Computed values

rev-vdW-DF2 gives the reaction Ir(Cp)* → Ir* + (Cp)* on Ir(111) precovered with 3.9 N per nm² (1.03 nm² cell) (remark: this method puts whole depositions too far uphill) a reaction energy with each species adsorbed separately of 1.23 eV.

optB88-vdW//rev-vdW-DF2 predicts that C2H4(a) → 2 CH2(a) over Rh(100) (remark: not checked against measurements) has a reaction energy with each species adsorbed separately of 0.45 eV.

optB88-vdW//rev-vdW-DF2 gives Ni–Cl bond scission of NiCl* to Ni* + Cl* over the Al termination of Ni2Al3(10-11) (remark: this method puts whole depositions too far uphill) a reaction energy with each species adsorbed separately of 0.11 eV.

RPBE//r2SCAN+rVV10 gives the reaction O-TaCl3(OH)* + H2O → O-TaCl2(OH)2* + HCl (co-reactant's ligand exchange; following O-H* + TaCl5 → O-TaCl4* + HCl and then O-TaCl4* + H2O → O-TaCl3(OH)* + HCl; the grafted Ta is bonded to one O and one OH of the surface) on low-cristobalite SiO2(101) carrying 4.9 single (Q³) SiOH groups per 100 Å² (computational cell spanning 1.63 nm^2) (remark: not checked against measurements) a reaction energy from separated reactants to separated products of -0.14 eV, an energy of the separated products relative to the separated reactants for the best site identified of -0.15 eV, an energy of the adsorbed products relative to the separated reactants, prior to desorption of 0.00 eV and an energy required to desorb the gaseous product of -0.14 eV.